[revPBE] KBiHf2O6 (Amm2, no. 38): formation enthalpy = -2.55 eV/atom
[LDA] Li2TaOsO6 (R3) (remark: doubtful: it includes the strain energy of another functional's geometry): formation enthalpy = -2.30 eV/atom